formula & functional & remark & result \\
\hline
a-ZrO₂ covered by Hf₃Mg & DFT-r2SCAN & a learned potential made the glass; this method failed a lab check: effective work function on HfO₂ & effective gate work function φ_m,eff 3.626 eV \\
Zn₂SiO₄ (11-20) (R-3) on top of ZnTiO₃ (10-14) (R-3) & r²SCAN+rVV10 with HSE06 band edges & - & VBO (Zn₂SiO₄ relative to ZnTiO₃) -0.26 eV; CBO (Zn₂SiO₄ relative to ZnTiO₃) -0.17 eV \\
a-SiO₂/largely crystalline HfO₂ stack with a dipole layer of 50% Lu/50% V oxide & DFT-r2SCAN & a learned potential made the glass & ΔVt -0.132 V; additional thickness 3.034 angstrom; E_form per cation w.r.t. crystalline oxide -0.055 eV \\
SiGe (110) (F-43m) on top of ZnAl₂S₄ (110) (Fd-3m) & r²SCAN+rVV10 with HSE06 band edges & - & VBO (SiGe relative to ZnAl₂S₄) 1.59 eV; CBO (SiGe relative to ZnAl₂S₄) -0.82 eV \\